Task: estimate the r2SCAN molecular dynamics result for the recoil ejection of Ti from the surface of TiN(100) with 2 O substituted for each N at 5.6 per nm², from the bare surface (kick along the outward normal to the Ti atom, which has 1 Ti-N and 4 Ti-O bonds to the surface and is outermost, 0.71 nm² cell at 0 K, one trajectory after a recoil of 14.67 eV).
Answer: magnetic moment within the Ti's atomic spheres (at 79.63 fs) 2.31 μB, magnetic moment within the Ti's atomic spheres (at 99.28 fs) 2.38 μB and magnetic moment within the Ti's atomic spheres (at 121.73 fs) 2.39 μB

Task: estimate the HSE06 result for Ni(Si) in zinc blende Si0.5Ge0.5 (an ordered alloy, charge +1, spin 1/2, about C3v symmetry, nucleus: Si with 4 Ge at 2.40 Å, 7.84 Å from the atom with the most spin, mean of 3 alike) (remark: sensitive to the k-mesh; the isotropic part lacks core polarization).
Answer: principal ²⁹Si hyperfine value (smallest in size) -3.43 MHz, principal ²⁹Si hyperfine value (middle in size) -3.53 MHz and principal ²⁹Si hyperfine value (largest in size) -7.05 MHz

Task: estimate the r2SCAN result for a Ga atom (bonded to 5 O; 2.69 Å from the defect) at interstitial H (charge +1; as a hydroxyl; nearest metals In at 2.6 Å, Ga at 2.7 Å, In at 2.7 Å, In at 2.8 Å and In at 2.8 Å) in amorphous In-Ga-Zn oxide (In:Ga:Zn = 3:1:1) (remark: not checked against measurements; a learned potential made the glass; without the cell's charged background, about 0.2 eV higher per unit of positive charge; with the core hole its sign may differ).
Answer: initial-state Ga 1s binding-energy shift (relative to its element's mean in the defect-free film) 0.22 eV and initial-state Ga 1s binding-energy shift (relative to the same atom without the defect) 0.06 eV

Q: What does LAK on r2SCAN geometries give for an In atom (bonded to 6 O at 2.10 to 2.59 Å) in amorphous In-Ga-Zn oxide (In:Ga:Zn = 2:3:1) (defect-free, quenched sample 3) (remark: such values missed their lab check, which had only other elements; a learned potential made the glass)?
A: The quadrupole coupling C_Q of ¹¹⁵In is -195 MHz.

Q: What does r2SCAN give for Nb(Pb) in Pb2ZrTiO6 (lead zirconate titanate 50/50) in #160 (on the 3a site with 9 O neighbours at a mean 2.77 Å)?
A: The distance from the Nb atom to its nearest neighbour, O (charge 0) is 2.10 Å, the displacement of the Nb atom from the lattice site (charge 0) is 1.14 Å, the distance from the Nb atom to its nearest neighbour, O (charge -1) is 2.12 Å and the displacement of the Nb atom from the lattice site (charge -1) is 1.20 Å.

Q: What does r2SCAN+rVV10 on rev-vdW-DF2 geometries give for an ordered monolayer of the carboxylic acid C13H26O2 (R-COOH → RCOO* + ½ H2, R = dodecyl) on bare Al(111) (remark: this kind of calculation missed its lab check)?
A: The packing density with the lowest energy per molecule (out of 3.63, 4.15 and 4.84) is 4.84 molecules/nm².

Task: estimate the LAK on r2SCAN geometries result for an O atom (bonded to 2 In and 2 Ga at 1.85 to 2.62 Å) in amorphous In-Ga oxide (In:Ga = 1:2) (defect-free, quenched sample 3) (remark: such values missed their lab check; a learned potential made the glass).
Answer: quadrupole coupling C_Q of ¹⁷O 4.27 MHz

Task: estimate the r2SCAN+rVV10 result for the reaction Si-N + CH3OH → Si-OCH3 + H-N of one molecule with one Si-N bond in amorphous SiOCN with 11% H (modelled as Si40O40N18C10H14) (at one 1.74 Å bond picked for a low transition state, with the attacked Si bonded to 1 O and 3 N, and the leaving N to 3 Si at angles of 110° and 115° to the bond) (remark: this method missed its lab check on reaction energies; the glass is a bond-switching model; the attacked bond doesn't fully break).
Answer: reaction energy (from the free gas and the empty glass, negative if favourable) -0.25 eV

Task: estimate the r2SCAN+rVV10 on rescaled rev-vdW-DF2 geometries result for one iridium atom incorporated on the nickel sublattice of NiAl at 1.4 Å below the aluminum-terminated (100) face (remark: the same calculation in rev-vdW-DF2 missed its lab check on pure metals; the clean slab may be magnetic).
Answer: substitution energy (Ir taken from solid Ir, Ni returned to ferromagnetic solid Ni) -0.69 eV

Q: What does r2SCAN+rVV10 give for HfS2 (P-3m1) with 2.08% of the Hf sites occupied by Nb (3.1×10²⁰ cm⁻³) (bulk layered crystal, periodic array of neutral dopants, at the undoped r2SCAN+rVV10 lattice, site symmetry 2/m) (remark: not checked against measurements; another form is close in energy, and other methods may prefer it)?
A: The mean nearest-neighbor distance of Nb is 2.512 Å, the shortest nearest-neighbor distance of Nb is 2.477 Å, the longest nearest-neighbor distance of Nb is 2.529 Å, the displacement of Nb from the lattice site is 0.00 Å, the magnetic moment per dopant is 1 μB and the mean nearest-neighbor distance of the replaced atom in the undoped host is 2.539 Å.

Q: What does ωB97M-V/SMD//B3LYP-D4 give for Si–C bond cleavage in the low-k organosilicate cluster model Si(OH)2F–CH3 by OH⁻ with N(CH3)4⁺ in aqueous solution (3 further explicit waters, etchant at 1 mol/L, its parts already together, associative path) (remark: this method missed its lab check; B3LYP-D4 and ωB97M-V disagree, so the saddle may be misplaced)?
A: The gas-phase electronic part of the Gibbs energy barrier at 25 °C is 146.7 kJ/mol, the continuum solvation part of the Gibbs energy barrier at 25 °C is -7.4 kJ/mol, the zero-point part of the Gibbs energy barrier at 25 °C is -12.0 kJ/mol, the thermal enthalpy part of the Gibbs energy barrier at 25 °C is -1.8 kJ/mol and the entropic (-TΔS) part of the Gibbs energy barrier at 25 °C is 4.4 kJ/mol.

Q: What does r2SCAN-D4//ωB97X-D3(BJ) give for the oxidative addition of Si2H6 to Ir(hfac)(CO) in the gas phase, giving Ir(SiH3)2(hfac)(CO) (hfac: hexafluoroacetylacetonate) (remark: the same calculation in ωB97M-V missed its lab check on transition metals' reaction enthalpies)?
A: The reaction enthalpy at 298 K is -295.3 kJ/mol.